AlRu (No. 221), ledge along [011] on the (100) surface terminated by the Al layer, unreconstructed, one layer high, from the vicinal (5 -1 1) surface with terraces 10.5 Å wide, second lowest-energy edge termination in PBEsol at midway chemical potentials, whose least coordinated atom is Al with 4 neighbours, with 1 more Al atom per period than the crystal and its terraces would have, mean over the Ru atoms with 13 neighbours within 3.09 Å
functional: PBEsol
outward displacement from the bulk position normal to the vicinal surface: 0.06 angstrom
mean bond-length relaxation (d − d$_{bulk}$)/d$_{bulk}$: -0.4 %
centre of the occupied d band (ε$_d$ − E$_F$): -2.35 eV

NiAl (Pm-3m), (110) surface, 16.2 Å slab, relaxed in the 1×1 cell, cut between atomic planes 2.02 Å apart, with Ni and Al outermost on both sides, for the Al atom 2.09 Å below the outermost atom
functional: r2SCAN
vertical shift from the bulk lattice site (positive towards the vacuum): 0.01 angstrom
displacement parallel to the surface from the ideal bulk site: 0.00 angstrom
Bader charge: 1.90 e
shortest Al-Ni interatomic distance: 2.39 angstrom

CoSi2, open step along [11-2] on the (111) surface, fluorite structure, unreconstructed, terrace ending in a whole Si-Co-Si layer, one layer high, from the vicinal (132) surface with terraces 7.5 Å wide, third lowest-energy edge termination in PBEsol at midway chemical potentials, whose least coordinated atom is Co with 4 neighbours, with 1 fewer Si atom per period than the crystal and its terraces would have, mean over the Co atoms with 7 neighbours within 2.76 Å
functional: PBEsol
outward displacement from the bulk position normal to the vicinal surface: 0.05 angstrom
mean bond-length relaxation (d − d$_{bulk}$)/d$_{bulk}$: -0.2 %
centre of the occupied d band (ε$_d$ − E$_F$): -2.19 eV